First-principles data

Ga-substituted cubic ZnS (F-43m) ([Ga] = 1.6×10²¹ cm⁻³, 6.25% of Zn sites), periodic array of neutral dopants, at the undoped r2SCAN lattice, no spin-orbit coupling
functional: LAK on r2SCAN geometries
remark: not checked against measurements
spin magnetic moment per dopant atom: 1 μ_B
atom-resolved magnetic moment M(Ga): 0.34 μ_B
spin moment on the atoms adjacent to Ga: 0.37 μ_B

molybdenum-doped rutile GeO2 (P42/mnm), 4.17% Ge-site substitution, 1.5×10²¹ cm⁻³, periodic array of neutral dopants, at the undoped r2SCAN lattice, no spin-orbit coupling
functional: LAK on r2SCAN geometries
remark: not checked against measurements
spin magnetic moment per dopant atom: 2 μ_B
atom-resolved magnetic moment M(Mo): 1.69 μ_B
spin moment on the atoms adjacent to Mo: 0.05 μ_B

AlSb (F-43m) with O on 3.12% of the Sb sites (5.4×10²⁰ cm⁻³), periodic array of neutral dopants, at the undoped r2SCAN+rVV10 lattice, site symmetry 3m, no spin-orbit coupling
functional: HSE06 on r2SCAN geometries
remark: not checked against measurements
spin magnetic moment per dopant atom: 1 μ_B
atom-resolved magnetic moment M(O): 0.03 μ_B
spin moment on the atoms adjacent to O: 0.15 μ_B

AlAs (F-43m) with O on 3.12% of the As sites (6.8×10²⁰ cm⁻³), periodic array of neutral dopants, at the undoped r2SCAN lattice, site symmetry 3m, no spin-orbit coupling
functional: TASK on r2SCAN geometries
remark: not checked against measurements
spin magnetic moment per dopant atom: 1 μ_B
atom-resolved magnetic moment M(O): 0.04 μ_B
spin moment on the atoms adjacent to O: 0.22 μ_B

oxygen-doped AlP (F-43m) with a dopant concentration of 7.6×10²⁰ atoms/cm³ (3.12% of the phosphorus replaced), periodic array of neutral dopants, at the undoped r2SCAN lattice, site symmetry 3m, no spin-orbit coupling
functional: DFT-r2SCAN
remark: not checked against measurements
spin magnetic moment per dopant atom: 1 μ_B
atom-resolved magnetic moment M(O): 0.06 μ_B
spin moment on the atoms adjacent to O: 0.17 μ_B

InAlP2 (space group P-4m2) with 12.5% of the Al atoms replaced by Sn (1.4×10²¹ cm⁻³), ordered alloy, periodic array of neutral dopants, at the undoped r2SCAN lattice, no spin-orbit coupling
functional: LAK on r2SCAN geometries
remark: not checked against measurements
spin magnetic moment per dopant atom: 0.99 μ_B
atom-resolved magnetic moment M(Sn): 0.17 μ_B
spin moment on the atoms adjacent to Sn: 0.33 μ_B

C-substituted cubic BN (F-43m) ([C] = 2.7×10²¹ cm⁻³, 3.12% of B sites), periodic array of neutral dopants, at the undoped r2SCAN lattice, site symmetry 3m, no spin-orbit coupling
functional: HSE06 on r2SCAN geometries
remark: not checked against measurements
spin magnetic moment per dopant atom: 1 μ_B
atom-resolved magnetic moment M(C): 0.44 μ_B
spin moment on the atoms adjacent to C: 0.13 μ_B

Cd-doped Si (Fd-3m, 3.9×10²⁰ cm⁻³, 0.781 at.% substitutional Cd), periodic array of neutral dopants, at the undoped r2SCAN lattice, no spin-orbit coupling
functional: TASK on r2SCAN geometries
remark: not checked against measurements; its carriers are neither clearly free nor bound
spin magnetic moment per dopant atom: 1.71 μ_B
atom-resolved magnetic moment M(Cd): 0.16 μ_B
spin moment on the atoms adjacent to Cd: 0.32 μ_B